Calculated properties

Crystal & Space group & Theory & Result \\
\hline
Co2Ni8Pd & C2/m & DFT (r2SCAN) & elastic constant (C46) -7.6 GPa \\
TaVO4 & Cmmm & r2SCAN+U & mean Bader basin volume (Ta) 9.0 Å³; mean Bader basin volume (V) 8.0 Å³; mean Bader basin volume (O) 12.4 Å³ \\
Cu4Au4Ge & I4/mmm & DFT (r2SCAN) & states at Fermi level with spin-orbit coupling 0.29 per eV per atom \\
Ca2Cu4GeSb3 & P-4m2 & DFT (r2SCAN) & mean interband ε2 from 800 to 2500 nm 26 \\
VFe4Ir & C2/m & DFT (r2SCAN) & net magnetic moment 1.6 μB per atom \\
Ba7Nb4MoO20 & P3m1 & DFT (r2SCAN) & mean electron effective mass 25.00 electron masses \\
Ba3As2S8 & P21/c & r2SCAN+rVV10 & mean Bader charge (Ba) 1.54 e; mean Bader charge (As) 1.18 e; mean Bader charge (S) -0.87 e \\
Rb2WI2Br4 & I4/mmm & r2SCAN+U+rVV10 shifted to the HSE06 gap & refractive index at long wavelengths 2.09; electronic permittivity 4.37; refractive index at 589 nm 2.33; birefringence at long wavelengths 0.001; birefringence at 589 nm 0.155; onset of direct absorption at 1 per μm 2.19 eV \\
Sc5Ge2Sb2 & Cmce & DFT (r2SCAN) & quadrupole coupling size (Sb) 53.9 MHz; highest NQR line (Sb) 15.3 MHz \\
Ba2ZnHfSe5 & Cmc21 & r2SCAN+rVV10 & elastic constant (C11) 101 GPa; elastic constant (C12) 26.5 GPa; elastic constant (C13) 33.1 GPa; elastic constant (C22) 57.5 GPa; elastic constant (C23) 33.5 GPa; elastic constant (C33) 66.4 GPa \\
C6H9N3O5 & P-1 & r2SCAN+rVV10 & electrons per atom (filled shells, C 2p) 2.3; band centre from the valence band top (filled shells, C 2p) -5.68 eV; electrons per atom (filled shells, H 1s) 0.5; band centre from the valence band top (filled shells, H 1s) -6.86 eV; electrons per atom (filled shells, O 2p) 4.7; band centre from the valence band top (filled shells, O 2p) -3.72 eV \\
RhSnIrO6 & P42nm & DFT (r2SCAN) & elastic constant (C11) 286 GPa; elastic constant (C12) 218 GPa; elastic constant (C13) 180 GPa; elastic constant (C33) 521 GPa; elastic constant (C44) 103 GPa; elastic constant (C66) 220 GPa \\
wadeite-type potassium tetrasilicate & - & hybrid DFT (HSE06) & calculated least direct gap 6.99 eV; calculated band gap with spin-orbit coupling 6.64 eV \\
Zr4CuZn & P4/mcc & DFT (r2SCAN) & absorption of a small sphere in water (400 to 700 nm) 17 μm²/μm³; absorption of a small sphere in water (700 to 1350 nm) 3.9 μm²/μm³ \\
Pu4Sb2AsN2 & C2/m & DFT (r2SCAN) & net magnetic moment 0.0 μB per atom \\
ScTi2Ru3 & P4/mmm & DFT (r2SCAN) & unscreened plasma energy of free electrons 5.32 eV; least unscreened plasma energy over polarisations 5.12 eV; lowest plasmon 10.97 eV; sunlight absorbed by an opaque piece 44 %; daylight through a 10 nm film 14 %; width of hyperbolic range 0.00 eV \\
LaCu2Ag & R-3m & DFT (r2SCAN) & colour CIELAB (L*) 78; colour CIELAB (a*) -1; colour CIELAB (b*) 9; colour CIELAB (C*) 9 \\
Y6PtI10 & P-1 & r2SCAN+rVV10 & shear modulus 14.7 GPa; Young's modulus 36.1 GPa; Poisson ratio 0.22; density 5.29 g/cm³; hydrostatic bulk modulus 21.3 GPa; universal anisotropy index 0.44 \\
NaCuPtO4 & C2/m & r2SCAN+U & mean Bader charge (Na) 0.88 e; mean Bader charge (Cu) 1.24 e; mean Bader charge (Pt) 1.71 e; mean Bader charge (O) -0.96 e \\
Bi3IrO7 & P-1 & DFT (r2SCAN) & net magnetic moment 0.0 μB per atom \\
IrZnGa4 & I4/mcm & DFT (r2SCAN) & colour CIELAB (L*) 74; colour CIELAB (a*) 8; colour CIELAB (b*) 2; colour CIELAB (C*) 8 \\
GaAl7O12 & R-3 & r2SCAN shifted to the HSE06 gap & onset of direct absorption at 1 per μm 7.44 eV; calculated onset above band gap 0.04 eV; onset of direct absorption at 10 per μm 7.98 eV; direct absorption at 589 nm 0.00 per μm; efficiency of an ideal solar cell 0.5 μm thick by direct absorption 0.0 % \\
Ca2TaMoO6 & P21/c & r2SCAN+U & distance to the next valence band of its spin 0.16 eV \\
B1 lanthanum arsenide & - & r2SCAN+rVV10 & interband ε2 (3 eV) 8.4; interband ε2 (5 eV) 7.6 \\